vdW-DF2 gives the neutral Mo vacancy (VMo) in HfMoC (Pnma) (24-atom cell, chemical potentials of the pure elements) (remark: doubtful: it includes the strain energy of another functional's geometry) an E_form of 2.77 eV.
SevenNet-l3i5+D3(BJ) (machine-learned potential) gives the neutral Te vacancy (VTe) in Mo2S2SeTe (P3m1) (24-atom cell, chemical potentials of the pure elements) an E_form of 1.23 eV.
r²SCAN gives neutral Li in an interstitial position (Li_i) in diamond cubic Si (Fd-3m) (54-atom cell, chemical potentials of the pure elements) an E_form of 0.35 eV.
MACE-MPA-0+D3(BJ) (machine-learned potential) predicts that the neutral Se vacancy (VSe) (site 1 of 5) in In6Se5S (Cm) (36-atom cell, chemical potentials of the pure elements) has an E_form of 2.30 eV.
MACE-MPA-0+D3(BJ) (machine-learned potential) predicts that the neutral Se vacancy (VSe) (site 3 of 7) in ordered MoSe1.75Te0.25 (P3m1) (36-atom cell, chemical potentials of the pure elements) has an E_form of 2.92 eV.
PBE+D3 predicts that the neutral Si vacancy (VSi) (site 1 of 2) in SnGeSi2O8 (Imm2) (36-atom cell, chemical potentials of the pure elements) (remark: doubtful: it includes the strain energy of another functional's geometry) has an E_form of 13.72 eV.
GGA-PBEsol gives a neutral native Li interstitial (Li_i) in LiPF6 (R-3) (32-atom supercell, +3% in-plane biaxial strain, (0001)-oriented in the ordered crystal's frame, pure-element reservoirs) (remark: doubtful: it includes the strain energy of another functional's geometry) an E_form of 0.35 eV.
MACE-MPA-0 (machine-learned potential) predicts that a neutral Hg-on-Se antisite (HgSe) in ordered HgS0.5Se0.5 (P3m1) (-3% biaxial (0001) strain, 36-atom supercell, elemental reference states) has an E_form of 1.40 eV.
r²SCAN predicts that a neutral O interstitial in TaMoSe4 (P-6m2) (24-atom cell, from the pure elements) (remark: doubtful: it includes the strain energy of another functional's geometry) has an E_form of -0.87 eV.
PET-OMat-S (machine-learned potential) gives a neutral native N interstitial (N_i) in rock-salt TiN (Fm-3m) (in the titanium-rich limit, using a cell of 32 atoms) an E_form of 8.08 eV.
LDA gives the neutral Zn vacancy (VZn) in ZnSnN2 (R3m) (28-atom cell, chemical potentials of the pure elements) (remark: doubtful: it includes the strain energy of another functional's geometry) an E_form of 4.92 eV.
RPBE predicts that the neutral Si vacancy (VSi) (site 2 of 5) in ordered Sn0.375Si0.625 (R3m) (in the silicon-rich limit, using a cell of 32 atoms) (remark: doubtful: it includes the strain energy of another functional's geometry) has an E_form of 1.41 eV.
MACE-MPA-0 (machine-learned potential) gives the neutral O vacancy (VO) (site 5 of 8) in HfZrTi2O8 (Pm) (24-atom cell, chemical potentials of the pure elements) (remark: doubtful) an E_form of 5.04 eV.
PET-OMAD-S (machine-learned potential) predicts that a neutral Si-on-Ge antisite (SiGe) (next to 2 Ge and 2 Si) in Ge2Si (F222) (Si-rich limit, 30-atom supercell under -1% (110) biaxial strain ({100} of the parent cubic lattice)) has an E_form of 0.01 eV.
rev-vdW-DF2 gives a neutral Ge-on-Bi antisite (GeBi) (site 2 of 2) in GeBi4Te7 (P-3m1) (36-atom cell, chemical potentials of the pure elements) an E_form of 0.75 eV.
GGA-PBEsol gives a neutral Zn vacancy (site 1 of 3) in MgZn3O4 (P3m1) (32-atom cell, from the pure elements) an E_form of 5.61 eV.
GGA-PBEsol gives a neutral Sn vacancy in SnSi3C4 (P-43m) (64-atom cell, from the pure elements) (remark: doubtful: it includes the strain energy of another functional's geometry) an E_form of 5.46 eV.
GGA-PBE gives the neutral Si vacancy (VSi) in beta-SrSi2 (in the strontium-rich limit, using a cell of 30 atoms) an E_form of 0.05 eV.
GGA-PBE gives a neutral S-on-Ge antisite (SGe) (next to 2 S and 4 Se) in a sheet of Ge2TeSSe2 (36-atom cell, chemical potentials of the pure elements) an E_form of 1.68 eV.
MACE-MPA-0 (machine-learned potential) predicts that a neutral Co-on-Ag antisite (CoAg) (next to 7 Ag, 3 Co and 2 Cu) in CoAg2Cu (Cm) (24-atom cell, chemical potentials of the pure elements) has an E_form of 0.31 eV.
LDA gives a neutral O vacancy in Sc2O3 (R-3c) (40-atom cell, O-rich) (remark: doubtful: it includes the strain energy of another functional's geometry) an E_form of 7.22 eV.
GGA-PBE predicts that a neutral Si-on-C antisite (SiC) (site 8 of 8) in MoSi3C4 (Cm) (32-atom cell, chemical potentials of the pure elements) has an E_form of 3.15 eV.
LDA predicts that the neutral Hf vacancy (VHf) in HfGeO4 (C2/c) (24-atom cell, chemical potentials of the pure elements) (remark: doubtful: it includes the strain energy of another functional's geometry) has an E_form of 16.15 eV.
RPBE gives neutral H in an interstitial position (H_i) in YIn2AlO6 (R3) (40-atom cell, chemical potentials of the pure elements) (remark: doubtful: it includes the strain energy of another functional's geometry) an E_form of 2.02 eV.
PBE+D3(BJ) gives a neutral Ga-on-In antisite (GaIn) in Cd2In3GaO8 (R-3m) (28-atom cell, chemical potentials of the pure elements) (remark: doubtful: it includes the strain energy of another functional's geometry) an E_form of -0.82 eV.
optB88-vdW gives the neutral S vacancy (VS) (next to 1 Mg, 1 Si and 2 Zn) in Mg2Zn2SiGeS8 (C2/m) (28-atom cell, chemical potentials of the pure elements) (remark: doubtful: it includes the strain energy of another functional's geometry) an E_form of 1.54 eV.
r²SCAN+D3(BJ) gives the neutral Se vacancy (VSe) (site 4 of 4) in WMo3S4Se4 (Cm) (24-atom cell, chemical potentials of the pure elements) (remark: doubtful: it includes the strain energy of another functional's geometry) an E_form of 3.05 eV.
PET-OMat-S (machine-learned potential) predicts that a neutral Nb vacancy in A15 Nb3Ge (Pm-3n) (32-atom cell, Ge-rich) has an E_form of 1.54 eV.
PBE+D3(BJ) gives a neutral Te-on-Se antisite (TeSe) (site 3 of 3) in WMoSe3Te (P3m1) (24-atom cell, chemical potentials of the pure elements) an E_form of 0.67 eV.
GGA-PBE gives a neutral Sn-on-Mg antisite (SnMg) in Mg4SnSiO8 (F-43m) (28-atom cell, chemical potentials of the pure elements) an E_form of 5.19 eV.
GGA-PBE predicts that a neutral O vacancy (next to 1 Ge) in HfZrTiGeO8 (I-4) (24-atom cell, from the pure elements) (remark: doubtful: it includes the strain energy of another functional's geometry) has an E_form of 3.50 eV.
LDA gives the neutral Ge vacancy (VGe) (site 2 of 5) in ordered Ge0.625Si0.375 (Cm) (in the silicon-rich limit, using a cell of 32 atoms) (remark: doubtful: it includes the strain energy of another functional's geometry) an E_form of 2.62 eV.